* Sc$_2$YLaO$_6$ [R32]: GGA-PBE heat of formation -3.44 eV per atom
* Ti$_2$GeO$_6$ [C2]: WC heat of formation -2.52 eV per atom
* TiHfPb$_2$S$_6$ [Pmm2]: GGA-PBE heat of formation -0.95 eV per atom
* Ga4TeSe3 [P3m1]: PBE+D3(BJ) heat of formation -0.48 eV per atom
* Ga$_5$PAs$_4$ [Cm]: r²SCAN heat of formation -0.47 eV per atom
* Sn$_2$Ge$_3$Se$_3$Te$_2$ [R3m]: GGA-PBEsol heat of formation -0.25 eV per atom
* CdSrS$_2$O$_8$ [Amm2]: LDA (remark: doubtful: it includes the strain energy of another functional's geometry) heat of formation -2.10 eV per atom
* MoReS4, sheet: GGA-PBEsol (remark: doubtful: it includes the strain energy of another functional's geometry) heat of formation -0.66 eV per atom
* AuIn$_2$Sb$_3$ [Cm], Cm ordering: LAK (remark: doubtful: it includes the strain energy of another functional's geometry) heat of formation -0.12 eV per atom
* NbMnPb$_2$O$_6$ [P2$_1$/m]: PBE+U heat of formation -2.15 eV per atom
* CoFeB$_2$ [I$\bar{4}$m2]: GGA-PBE (remark: doubtful: it includes the strain energy of another functional's geometry) heat of formation -0.37 eV per atom
* Ni$_2$Pt$_3$CoFe$_2$ [Pmm2]: MACE-MPA-0 (machine-learned potential) heat of formation -0.17 eV per atom